First-principles data

r2SCAN+SOC gives trigonal NbVW (P-3m1) an atomic volume of 15.7 A^3/atom.
r2SCAN+rVV10 gives GeSb2S2Te2 (R3m) (+2.4% shear strain between [11-20] and [0001]) a minimum optical phonon frequency ω_min at the Γ point (imaginary modes negative) of 23.90 cm-1.
HSE06 predicts that rhombohedral InGeTe2 (R-3m) has a minimum optical phonon frequency ω_min at the Γ point (imaginary modes negative) of 38.50 cm-1.
MS0 gives trigonal WTi3N4 (P3m1) a DOS near EF (about ±0.2 eV) of 0.663 states/eV per atom.
GGA-PBEsol gives trigonal Mg3STe2 (P-3m1) (+2% biaxial strain in the (10-10) plane) an energy difference ΔE with respect to the unstrained lattice of 6.186 meV/atom and an average in-plane stress (tensile positive) of 2.104 GPa.
GGA-PBEsol gives tetragonal NaZn2AlTe4 (I-42m) a compression modulus of 39 GPa.
r2SCAN+rVV10 predicts that TiNbVW (F-43m) (+1.5% biaxial strain in the (001) plane) has an atomic volume of 16.0 A^3/atom.
LDA (VWN) predicts that trigonal Ta2CuCS2 (P3m1) has a DOS near EF (about ±0.2 eV) of 0.223 states/eV per atom.
PET-OMAD-S (machine-learned potential) gives tetragonal YAu4CuGa2 (P4/mmm) a ΔEf of -0.35 eV per atom.
GGA-PBEsol predicts that TiW2Pt2Al3 (P4mm) (remark: without LO-TO splitting) has a highest-frequency Γ mode without LO–TO splitting of 368 cm-1.
r²SCAN gives trigonal V2Ta (P-3m1) (on the lattice of V2W) a phonon-limited in-plane resistivity ρab at 300 K of 40.30 μΩ cm, a phonon-limited resistivity along the c axis at 300 K of 31.95 μΩ cm, an electron-phonon mass enhancement parameter λ of 1.523 and a mean free path le of conduction electrons at 300 K of 1.523 nm.
optB86b-vdW gives orthorhombic Ti6Nb3NiPd2 (Cmmm) a calculated bandgap of 0.00 eV.